Computed values

HISS gives the Cd_Ga–Mg_Ga pair in wurtzite gallium nitride [P63mc] (net magnetization 1 μB (q = -1), 0 μB (q = -2)) (remark: the pair isn't bound at some charges; such barriers missed their lab check, and real ones can be far lower) a classical electron-capture energy barrier from the crossing of the configuration-coordinate curves, initial charge -1 of 1.13 eV, a Marcus activation energy for electron capture by the defect in charge state -1 of 1.53 eV and a Marcus barrier for hole capture in charge state -2 of 0.30 eV.
r²SCAN on r²SCAN+rVV10 geometries predicts that an S atom (in FS; bonded to F, and to 2 Ti of the surface) of reacted SF4 (split into FS (on Ti) and 3 × F (on Ti)) on TiN(100) (clean surface) (surface coverage 0.86 nm⁻²) (remark: other products may be lower) has a net Bader charge of the sulfur atom in the ground state of 0.12 e, a q_Bader(S) with the core hole (hole charge included) of 0.14 e and an increase in the adsorbate's Bader electron population with the core hole (an overestimate of the charge transfer) of 0.84.
G0W0@ωB97X-D3(BJ)//ωB97X-D3(BJ) gives gaseous Si(OMe)3(Me-amd) (name: (N,N'-dimethylacetamidinato)trimethoxysilane) a binding energy of occupied level 7, counted from the highest, with levels of like energy grouped of 11.6 eV, a binding energy of occupied level 8, counted from the highest, with levels of like energy grouped of 11.9 eV, a binding energy of occupied level 9, counted from the highest, with levels of like energy grouped of 13.0 eV, a binding energy of occupied level 10, counted from the highest, with levels of like energy grouped of 13.7 eV, a binding energy of occupied level 11, counted from the highest, with levels of like energy grouped of 14.0 eV and a binding energy of occupied level 12, counted from the highest, with levels of like energy grouped of 14.3 eV.
HSE06 gives a normal Si-O bond in the near-interface region of SiO2 on Si-strained Si0.5Ge0.5(001) (0.6 Å into the Si0.5Ge0.5 from interface 1, total charge 0, reaction: Si-O + H2O → Si-OH + H-O) (remark: one path at one site in one model; not checked against measurements) a forward reaction barrier of 1.58 eV, a reverse barrier of 0.57 eV and an energy difference between final and initial states, E_f − Ei of 1.00 eV.